1. KBa₃Ru₂O₉ in P3̄m1, no. 164, C substituting for O (5-fold site), 1/18 substitution: PBEsol+DMFT (remark: not the ground state) largest lasting moment of a d shell in the paramagnet 1.959 μB, largest instantaneous moment of a d shell 2.398 μB
2. Ti₂Nb₂CN₃ in C2/m, no. 12: PBEsol+DMFT largest lasting moment of a d shell in the paramagnet 0.076 μB, largest instantaneous moment of a d shell 1.611 μB
3. Ba₂Ti₂O₅ in P4/mmm, no. 123: PBEsol+DMFT largest lasting moment of a d shell in the paramagnet 0.226 μB, largest instantaneous moment of a d shell 1.313 μB
4. TiNbW₂N₄ in Amm2, no. 38: PBEsol+DMFT largest lasting moment of a d shell in the paramagnet 0.037 μB, largest instantaneous moment of a d shell 1.574 μB
5. Fe₆Co in I4/mmm, no. 139: PBEsol+DMFT largest lasting moment of a d shell in the paramagnet 2.000 μB, largest instantaneous moment of a d shell 2.447 μB
6. K2PdH3Br in Amm2: PBEsol+DMFT largest lasting moment of a d shell in the paramagnet 0.021 μB, largest instantaneous moment of a d shell 0.688 μB
7. ScNi₄Au in F4̄3m, no. 216, neutral Ni-on-Au antisite defect, 24-atom simulation cell: PBEsol+DMFT largest lasting moment of a d shell in the paramagnet 0.536 μB, largest instantaneous moment of a d shell 1.039 μB
8. ordered Fe₃Ni₄Al₀.₅Ga₀.₅ in Cmmm, no. 65: PBEsol+DMFT largest lasting moment of a d shell in the paramagnet 2.124 μB, largest instantaneous moment of a d shell 2.517 μB
9. Ti₅Nb₃N₈ in P1̄, no. 2: PBEsol+DMFT largest lasting moment of a d shell in the paramagnet 0.116 μB, largest instantaneous moment of a d shell 1.592 μB
10. Sr₂ScRuO₆ in C2/m, no. 12: PBEsol+DMFT (remark: not the ground state) largest lasting moment of a d shell in the paramagnet 2.344 μB, largest instantaneous moment of a d shell 2.661 μB
11. MnFe₄PdNi₄ in P4mm, no. 99, Mo substituting for Fe (site 1 of 4), 12.5% Mo doping: PBEsol+DMFT largest lasting moment of a d shell in the paramagnet 3.276 μB, largest instantaneous moment of a d shell 3.493 μB
12. Cr₆AlP in Pm3̄, no. 200, neutral Al vacancy, 32-atom simulation cell: PBEsol+DMFT largest lasting moment of a d shell in the paramagnet 0.166 μB, largest instantaneous moment of a d shell 1.962 μB
13. ErNi₂Ge₂ in I4/mmm, no. 139: PBEsol+DMFT largest lasting moment of a d shell in the paramagnet 0.088 μB, largest instantaneous moment of a d shell 0.989 μB, mass enhancement of the quasiparticles 1.218
14. TaCo2In in Fm-3m, Sn substituting for In, 12.5% Sn: PBEsol+DMFT largest lasting moment of a d shell in the paramagnet 0.578 μB, largest instantaneous moment of a d shell 1.484 μB
15. TiNi₆Ge in P4/mmm, no. 123, neutral Ge vacancy, 32-atom simulation cell: PBEsol+DMFT largest lasting moment of a d shell in the paramagnet 0.137 μB, largest instantaneous moment of a d shell 1.607 μB
16. CaInVF₆ in P312, no. 149, neutral Ne interstitial, 27-atom simulation cell: PBEsol+DMFT largest lasting moment of a d shell in the paramagnet 1.964 μB, largest instantaneous moment of a d shell 2.084 μB
17. MnAl in Pm-3m, Mo substituting for Mn, 1 in 16: PBEsol+DMFT largest lasting moment of a d shell in the paramagnet 2.630 μB, largest instantaneous moment of a d shell 2.993 μB
18. Ti₂FeCoSb₂ in I4̄2d, no. 122: PBEsol+DMFT largest lasting moment of a d shell in the paramagnet 0.960 μB, largest instantaneous moment of a d shell 1.863 μB
19. V4AuC2S in P-6m2, Fe substituting for V (site 2 of 2), 1 in 16: PBEsol+DMFT largest lasting moment of a d shell in the paramagnet 0.546 μB, largest instantaneous moment of a d shell 1.869 μB
20. CoPd₂Ni₂ in I4/mmm, no. 139, neutral Ni-on-Co antisite defect, 25-atom simulation cell: PBEsol+DMFT largest lasting moment of a d shell in the paramagnet 1.845 μB, largest instantaneous moment of a d shell 1.973 μB
21. Sc₆Fe₃Zn₃B₂C in C2/m, no. 12: PBEsol+DMFT largest lasting moment of a d shell in the paramagnet 0.545 μB, largest instantaneous moment of a d shell 1.833 μB, mass enhancement of the quasiparticles 1.318
22. LaNiO3 in R-3c, Ru substituting for Ni, 12.5% Ru: PBEsol+DMFT largest lasting moment of a d shell in the paramagnet 2.465 μB, largest instantaneous moment of a d shell 2.754 μB
23. MnPdTe2 in R3m, Bi substituting for Te (next to 3 Mn and 1 Pd), 1 in 14: PBEsol+DMFT largest lasting moment of a d shell in the paramagnet 3.801 μB, largest instantaneous moment of a d shell 3.918 μB
24. double perovskite La₂MnNiO₆ in P2₁/c, no. 14: PBEsol+DMFT largest lasting moment of a d shell in the paramagnet 2.946 μB, largest instantaneous moment of a d shell 3.141 μB